First-principles data

Compound, System, Method, Remark, Result
"amorphous MoO3 with 4.1 OH per nm² (a model of molybdenum's native oxide), carrying the product of O-H* + Ru(C6H6)(chd) → O-Ru(C6H6)(chd·H)*", "H2 adsorbed, 1.46 nm² cell", optB88-vdW//r2SCAN+rVV10, not checked against measurements; one patch of a glass that a learned potential made; the precursor's own reaction is doubtful, "adsorption energy of the intact molecule, negative when bound -0.16 eV"
bare Ru(0001) slab, "reaction Ru(tmm)(CO)3 → Ru(tmm)(CO)2* + CO* (Ru(tmm)(CO)3 = tricarbonyl(trimethylenemethane)ruthenium) at a full inhibitor layer of phenol (bound by phenol → C6H5O* + ½ H2; 2.5 per nm²), 1.57 nm² cell", optB88-vdW//r2SCAN+rVV10, "not checked against measurements; the inhibitors move aside, over an unknown barrier", reaction energy from the separated reactants to the adsorbed products -0.11 eV
hydroxylated monoclinic HfO2(-111) slab with a terminal OH density of 2.3 nm⁻² and a bridging OH density of 2.3 nm⁻², "MoOCl4 adsorbed, 1.31 nm² cell", rev-vdW-DF2//r2SCAN+rVV10, not checked against measurements; includes a surface proton's move; the adsorbed molecule has a nearly broken bond, "adsorption energy of the intact molecule, negative when bound -2.17 eV"
"NH2/H-terminated Si(100)-(2×1) (one of each per dimer, all NH2 on the same side of the dimer row)", "reaction Si-H* + Hf(NEtMe)4 → Si-Hf(NEtMe)3* + HNEtMe (Hf(NEtMe)4 = tetrakis(ethylmethylamido)hafnium), 1.18 nm² cell, gas at 10 Pa", transition-state theory on ωB97M-V//r2SCAN+rVV10, r2SCAN+rVV10 missed its lab check on sticking probabilities; a lower path may exist; crowded by its periodic images; with estimated vibrations, "log10 of the net rate per site in s⁻¹ at 150 °C, ignoring competing reactions -8.3; log10 of the net rate per site in s⁻¹ at 250 °C, ignoring competing reactions -7.7; log10 of the net rate per site in s⁻¹ at 350 °C, ignoring competing reactions -7.3; log10 of the net rate per site in s⁻¹ at 450 °C, ignoring competing reactions -6.9"
bare TiN(100) slab, "reaction [C2H5O]* + Ru(chd)(CO)3 → [C2H5O]Ru(chd)(CO)2* + CO (Ru(chd)(CO)3 = tricarbonyl(1,3-cyclohexadiene)ruthenium) at a full inhibitor layer of ethanol (bound by EtOH → C2H5O* + ½ H2; 6.7 per nm²), 1.78 nm² cell, gas at 10 Pa", transition-state theory on optB88-vdW//r2SCAN+rVV10, "not checked against measurements; from a constrained structure, not a true saddle; its electronic state is in doubt; with estimated vibrations", base-10 logarithm of the unimolecular rate constant from the adsorbed state in s⁻¹ at 250 °C -42.1
fluorine-functionalized amorphous Al2O3 at a coverage of 7.2 F/nm², "tricarbonyl(trimethylenemethane)ruthenium adsorbed on a full inhibitor layer of aniline (bound by aniline → aniline*; 0.9 per nm²), 1.11 nm² cell", transition-state theory on optB88-vdW//r2SCAN+rVV10, not checked against measurements; one patch of a glass that a learned potential made; the slab has a lower form; with estimated vibrations, Arrhenius desorption activation energy of the intact molecule at 250 °C 0.76 eV; log10 of the rate coefficient for molecular desorption in s⁻¹ at 150 °C 8.5; log10 of the rate coefficient for molecular desorption in s⁻¹ at 250 °C 10.2; log10 of the rate coefficient for molecular desorption in s⁻¹ at 350 °C 11.4
"hydroxylated wurtzite ZnO(0001), with 5.6 bridging OH per nm²", "reaction O-H* + Ru(EtCp)2 → O-Ru(EtCp)* + EtCpH (Ru(EtCp)2 = bis(ethylcyclopentadienyl)ruthenium) at a full inhibitor layer of aniline (bound by aniline + OH* → C6H6N* + H2O; 4.9 per nm²), 1.44 nm² cell", rev-vdW-DF2//r2SCAN+rVV10, "not checked against measurements; from a constrained structure, not a true saddle; the polar slab has an unscreened field", "transition-state level, with the zero of energy at the separated reactants 8.96 eV; barrier height measured from the adsorbed state 9.64 eV; shift of the transition-state energy by the inhibitor, inhibited less uninhibited surface, each at its best site 7.94 eV"
amorphous SiO2 with 4.1 OH/nm², "reaction AlH3(NMe3) → AlH3* + NMe3 (AlH3(NMe3) = trihydrido(trimethylamine)aluminium) at a full inhibitor layer of (dimethylamino)trimethylsilane (bound by SiMe3(NMe2) + H* → SiC3H9* + C2H7N; 2.8 per nm²), 1.45 nm² cell, gas at 10 Pa", transition-state theory on r2SCAN+rVV10, "not checked against measurements; from a constrained structure, not a true saddle; one patch of a glass that a learned potential made; the products lie above the transition state; the slab has a lower form; with estimated vibrations", "Arrhenius activation energy of the surface reaction starting from the adsorbed state at 250 °C 0.56 eV; lg(A/s⁻¹) for the forward reaction of the adsorbed reactant, T = 250 °C 12.7; base-10 logarithm of the unimolecular rate constant from the adsorbed state in s⁻¹ at 250 °C 7.3; log10 of the reactive uptake coefficient at 250 °C -6.7"